DFT results

## Ba2PbTe3 (P-3m1)
LDA results
Debye temperature from elastic constants: 179.2 K

## Lu3ZrRu4 (C2/m)
PBEsol results
Debye temperature from elastic constants: 305.1 K

## Hf5In3 (Cmmm)
PBEsol results
Debye temperature from elastic constants: 249.7 K

## HfMnCoRh (F-43m)
PBEsol results
Debye temperature from elastic constants: 315.7 K

## MoPtCo (Cmmm)
PBEsol results
Debye temperature from elastic constants: 416.9 K

## CsMg4PAs2 (P4/mmm)
AM05 results
Debye temperature from elastic constants: 282.9 K

## BeMg3S4 (I-42m)
PBEsol results
Debye temperature from elastic constants: 412.9 K

## Cu2AlBSe4 (I-4)
r2SCAN results
Debye temperature from elastic constants: 342.3 K

## V2CrCu (P4/mmm)
HISS results
Debye temperature from elastic constants: 459.1 K

## V3In (Cmcm)
r2SCAN results
Debye temperature from elastic constants: 403.4 K

## La4Au3Ge (Pmm2)
PBEsol results
Debye temperature from elastic constants: 157.9 K

## Mg3Sc2O6 (R3m)
HSE06 results
Debye temperature from elastic constants: 640.2 K